{"compound": "VNdGe3", "space_group": "#194", "method": "PBEsol", "remark": "4f moments left out", "magnetization M [μB/atom]": 0.00}
{"compound": "TaTlS3", "space_group": "#62", "method": "r²SCAN+rVV10", "magnetization M [μB/atom]": 0.00}
{"compound": "ScKO2", "space_group": "#166", "method": "HSE06", "magnetization M [μB/atom]": 0.00}
{"compound": "ScAl7Ta16O48", "space_group": "Fmmm", "method": "r2SCAN", "magnetization M [μB/atom]": 0.00}
{"compound": "Zn3MgTe4", "space_group": "#121", "method": "HSE06", "magnetization M [μB/atom]": 0.00}
{"compound": "Ru2TaGd", "space_group": "#225", "method": "r2SCAN", "remark": "the magnetic order is undecided", "magnetization M [μB/atom]": 1.75}
{"compound": "MnSiO3 clinopyroxene", "method": "r²SCAN+U", "magnetization M [μB/atom]": 0.00}
{"compound": "PdOsSb6", "space_group": "#12", "method": "r²SCAN+rVV10", "magnetization M [μB/atom]": 0.00}
{"compound": "lithium niobate-type TiMgO3", "method": "r²SCAN+U", "magnetization M [μB/atom]": 0.00}
{"compound": "ScGaB2O6", "space_group": "#148", "method": "r2SCAN", "magnetization M [μB/atom]": 0.00}
{"compound": "MoLiO3", "space_group": "#9", "method": "r²SCAN+U", "remark": "the magnetic order is undecided", "magnetization M [μB/atom]": 0.00}
{"compound": "VSeS", "space_group": "R3m", "method": "r²SCAN+rVV10", "remark": "the magnetic order is undecided", "magnetization M [μB/atom]": 0.33}
{"compound": "Co7Ge8TaTe8", "space_group": "P1", "method": "r2SCAN", "magnetization M [μB/atom]": 0.00}
{"compound": "Ba2O2F2", "space_group": "#12", "method": "HSE06", "magnetization M [μB/atom]": 0.00}
{"compound": "orthorhombic Y3Ge5", "method": "r2SCAN", "magnetization M [μB/atom]": 0.00}
{"compound": "IrBaGe3", "space_group": "#107", "method": "r2SCAN", "magnetization M [μB/atom]": 0.00}
{"compound": "AuSr2P", "space_group": "#166", "method": "r²SCAN+rVV10", "magnetization M [μB/atom]": 0.00}
{"compound": "Y4RhAl", "space_group": "F-43m", "method": "r2SCAN", "magnetization M [μB/atom]": 0.00}
{"compound": "ThCu4Al8", "space_group": "I4/mmm", "method": "r2SCAN", "magnetization M [μB/atom]": 0.00}
{"compound": "CaCs2Br4", "space_group": "#139", "method": "r²SCAN+rVV10", "magnetization M [μB/atom]": 0.00}
{"compound": "InNaRb2Br6", "space_group": "#225", "method": "r²SCAN+rVV10", "magnetization M [μB/atom]": 0.00}
{"compound": "Sr3BiO6", "space_group": "R-3", "method": "r2SCAN", "magnetization M [μB/atom]": 0.10}
{"compound": "β-FeBiO3", "method": "HSE06", "magnetization M [μB/atom]": 0.00, "experiment": "FeBiO3 (perovskite): saturation moment per atom = 0.01 μB (in a saturating field, 5 K, weak ferromagnetism of canted antiferromagnet, epitaxial film, SQUID magnetometry)"}
{"compound": "Cd3Zn8BeTe12", "space_group": "P1", "method": "HSEsol", "magnetization M [μB/atom]": 0.00}
{"compound": "Ga16Ni7Ti6", "space_group": "#225", "method": "BEEF-vdW", "magnetization M [μB/atom]": 0.00}
{"compound": "Ba3SrSb2O9", "space_group": "P63/m", "method": "r2SCAN", "magnetization M [μB/atom]": 0.00}
{"compound": "ReCaB4", "space_group": "#55", "method": "r2SCAN", "magnetization M [μB/atom]": 0.00}
{"compound": "moganite (SiO2)", "method": "r²SCAN+rVV10", "magnetization M [μB/atom]": 0.00}
{"compound": "MnPd7", "space_group": "Fm-3m", "method": "r2SCAN", "magnetization M [μB/atom]": 0.80}
{"compound": "BiErTe3", "space_group": "#160", "method": "r²SCAN+rVV10", "remark": "4f moments left out", "magnetization M [μB/atom]": 0.00}
{"compound": "Sb16Se21S3", "space_group": "P-1", "method": "r²SCAN+rVV10", "magnetization M [μB/atom]": 0.00}
{"compound": "HfBr2F2", "space_group": "P4/mmm", "method": "HSE06+D3", "magnetization M [μB/atom]": 0.00}